Simulation summary

Task: estimate the HSE06 hybrid DFT result for Na2Ag2Br3I (C2) (remark: doubtful: it includes the strain energy of another functional's geometry).
Answer: alloy formation enthalpy from the I-42m parent compounds Ag4Br3I and Na4Br3I -2.550 meV atom⁻¹